Simulation summary

## amorphous InGaO_x (In/Ga = 3/1), In atom (bonded to 5 O; 3.51 Å from the defect) at an O vacancy holding one H (charge +1; as H on metal; the missing O was bonded to 3 In and 1 Ga; nearest metals Ga at 1.8 Å, In at 2.2 Å, In at 2.3 Å, In at 2.8 Å and Ga at 3.4 Å)
DFT-r2SCAN results
remark: such values missed their lab check, which had only other elements; a learned potential made the glass
¹¹⁵In quadrupolar coupling constant C_Q: 173 MHz
EFG asymmetry parameter η: 0.61

## amorphous InGaO_x (In/Ga = 2/1), In atom (bonded to 6 O at 2.09 to 2.52 Å), pristine, quenched model 3
LAK on r2SCAN geometries results
remark: such values missed their lab check, which had only other elements; a learned potential made the glass
¹¹⁵In quadrupolar coupling constant C_Q: 332 MHz